{"formula": "Ta₃W₂", "sg": "C2/m, monoclinic", "case": "in the unit cell of Nb₂Ta₃", "xc": "SevenNet-0 (machine-learned potential)", "lowest zone-center optical phonon frequency (negative if imaginary) [cm⁻¹]": 50.01}
{"formula": "InAlPAs", "sg": "P3m1", "xc": "DFT-r2SCAN", "lowest zone-center optical phonon frequency (negative if imaginary) [cm⁻¹]": 64.73, "mean κ_lat (T = 300 K) [W m-1 K-1]": 36.96, "lattice thermal conductivity perpendicular to the c axis at 300 K [W m-1 K-1]": 39.19, "κL along the c axis at 300 K [W m-1 K-1]": 32.49, "orientation-averaged phonon thermal conductivity at 300 K for isotopically pure material [W m-1 K-1]": 37.05}
{"formula": "cubic NO₂", "sg": "Im3̄, cubic", "xc": "PET-OMat-S+D3(BJ) (machine-learned potential)", "lowest zone-center optical phonon frequency (negative if imaginary) [cm⁻¹]": 31.98}
{"formula": "BaFeO₃", "sg": "Pm3̄m, cubic", "xc": "DFT-r2SCAN", "lowest zone-center optical phonon frequency (negative if imaginary) [cm⁻¹]": 63.85}
{"formula": "Cu₂Ga₂La", "sg": "I4/mmm, tetragonal", "xc": "DFT (LDA)", "lowest zone-center optical phonon frequency (negative if imaginary) [cm⁻¹]": 33.49}
{"formula": "Br₂FrK", "sg": "R3̄m, rhombohedral", "case": "in the unit cell of FrKI₂", "xc": "DFT-r2SCAN", "lowest zone-center optical phonon frequency (negative if imaginary) [cm⁻¹]": 33.29}
{"formula": "Au₃Pt", "sg": "C2/m, monoclinic", "xc": "DFT-PBEsol", "lowest zone-center optical phonon frequency (negative if imaginary) [cm⁻¹]": 65.36}
{"formula": "CrCu2Pd", "sg": "P4/mmm", "case": "on the lattice of CrPt2Pd", "xc": "DFT-PBEsol", "lowest zone-center optical phonon frequency (negative if imaginary) [cm⁻¹]": 122.2}
{"formula": "KGaO2", "sg": "I-42d", "xc": "DFT-PBEsol", "lowest zone-center optical phonon frequency (negative if imaginary) [cm⁻¹]": 101.1, "average ε∞": 3.184, "orientationally averaged refractive index in the long-wavelength limit": 1.784, "ne − no": -0.024}
{"formula": "chalcopyrite Sb₂SnZn", "case": "+1.5% (110) biaxial strain", "xc": "DFT-PBEsol", "lowest zone-center optical phonon frequency (negative if imaginary) [cm⁻¹]": 45.67}
{"formula": "Lu4Ir2AgAuC2", "sg": "I4/mmm", "xc": "DFT-r2SCAN", "lowest zone-center optical phonon frequency (negative if imaginary) [cm⁻¹]": -27.44}
{"formula": "Na2PtI6", "sg": "R-3", "case": "-3% uniaxial strain along [11-20]", "xc": "r2SCAN+D3(BJ)", "lowest zone-center optical phonon frequency (negative if imaginary) [cm⁻¹]": 33.09}
{"formula": "GeHfO₈Sn₂", "sg": "Cmm2, orthorhombic", "xc": "SevenNet-l3i5 (machine-learned potential)", "lowest zone-center optical phonon frequency (negative if imaginary) [cm⁻¹]": 102.2}
{"formula": "I₃In₂Na", "sg": "Immm, orthorhombic", "case": "-4.5% (010) biaxial strain", "xc": "DFT (LDA)", "lowest zone-center optical phonon frequency (negative if imaginary) [cm⁻¹]": -28.70}
{"formula": "Pd3Ag", "sg": "Pm-3m", "case": "-0.75% biaxial strain in the (001) plane", "xc": "MACE-MPA-0 (machine-learned potential)", "lowest zone-center optical phonon frequency (negative if imaginary) [cm⁻¹]": 121.0}
{"formula": "IrTa₃", "sg": "Pm3̄n, cubic", "xc": "DFT-HSE06", "lowest zone-center optical phonon frequency (negative if imaginary) [cm⁻¹]": 96.90}
{"formula": "B₅N₄Sb", "sg": "I4̄, tetragonal", "xc": "PET-MAD-S 1.6+D3(BJ) (machine-learned potential)", "lowest zone-center optical phonon frequency (negative if imaginary) [cm⁻¹]": 292.8}
{"formula": "S₂Zr", "sg": "P6₃mc, hexagonal", "case": "+3% [112̄0] uniaxial strain", "xc": "rVV10", "lowest zone-center optical phonon frequency (negative if imaginary) [cm⁻¹]": 21.87}
{"formula": "GdNiAs", "sg": "P63/mmc", "xc": "SevenNet-0 (machine-learned potential)", "lowest zone-center optical phonon frequency (negative if imaginary) [cm⁻¹]": 39.42}
{"formula": "CaGePdSi₂", "sg": "I4mm, tetragonal", "xc": "DFT-PBEsol", "lowest zone-center optical phonon frequency (negative if imaginary) [cm⁻¹]": 96.36}
{"formula": "S₃SnSr", "sg": "R3̄c, rhombohedral", "case": "in the unit cell of BaSnS₃", "xc": "DFT-HSE06", "lowest zone-center optical phonon frequency (negative if imaginary) [cm⁻¹]": -85.09}
{"formula": "FeNi₇", "sg": "Fm3̄m, cubic", "xc": "DFT-HSE06", "remark": "doubtful: the cell isn't fully relaxed", "lowest zone-center optical phonon frequency (negative if imaginary) [cm⁻¹]": 152.3}
{"formula": "Mg3Mn2HgSe6", "sg": "P3m1", "xc": "DFT-PBEsol", "remark": "not the ground state", "lowest zone-center optical phonon frequency (negative if imaginary) [cm⁻¹]": 19.80}
{"formula": "RbCsO6", "sg": "Cmmm", "xc": "MACE-MPA-0 (machine-learned potential)", "remark": "doubtful: it relaxed to a cell whose proportions differ from the given one's by over 8%", "lowest zone-center optical phonon frequency (negative if imaginary) [cm⁻¹]": -62.04}
{"formula": "K₂MgSiTe₄", "sg": "I4̄, tetragonal", "xc": "WC", "lowest zone-center optical phonon frequency (negative if imaginary) [cm⁻¹]": 32.58}
{"formula": "HgMgTe₂", "sg": "Pmn2₁, orthorhombic", "xc": "AM05", "lowest zone-center optical phonon frequency (negative if imaginary) [cm⁻¹]": 23.92}
{"formula": "AuZr", "sg": "P4/nmm, tetragonal", "xc": "DFT-HSE06", "lowest zone-center optical phonon frequency (negative if imaginary) [cm⁻¹]": 93.84}
{"formula": "As₄GaIn₃", "sg": "Amm2, orthorhombic", "xc": "DFT-r2SCAN", "lowest zone-center optical phonon frequency (negative if imaginary) [cm⁻¹]": 44.56, "mean κ_lat (T = 300 K) [W m-1 K-1]": 16.86, "orientation-averaged phonon thermal conductivity at 300 K for isotopically pure material [W m-1 K-1]": 16.90, "observed": "Ga0.25In0.75As (alloy, F-43m): thermal conductivity = 0.08 W/(cm K), or 8 W/(m K) (polycrystal, 300 K)"}
{"formula": "AlIn₃Sb₄", "sg": "Pmm2, orthorhombic", "xc": "DFT-r2SCAN", "lowest zone-center optical phonon frequency (negative if imaginary) [cm⁻¹]": 40.41, "mean κ_lat (T = 300 K) [W m-1 K-1]": 11.81, "orientation-averaged phonon thermal conductivity at 300 K for isotopically pure material [W m-1 K-1]": 11.88}
{"formula": "IrSb", "sg": "P6₃/mmc, hexagonal", "case": "+3.6% [11̄00] uniaxial strain", "xc": "vdW-DF3-opt2", "lowest zone-center optical phonon frequency (negative if imaginary) [cm⁻¹]": 15.19}
{"formula": "AuCoGaTi", "sg": "I4̄m2, tetragonal", "case": "under 4 GPa", "xc": "DFT-r2SCAN", "lowest zone-center optical phonon frequency (negative if imaginary) [cm⁻¹]": 132.2}
{"formula": "PbTe", "sg": "P6₃/mmc, hexagonal", "case": "-2.4% (112̄0) biaxial strain", "xc": "MACE-MPA-0 (machine-learned potential)", "lowest zone-center optical phonon frequency (negative if imaginary) [cm⁻¹]": 32.06}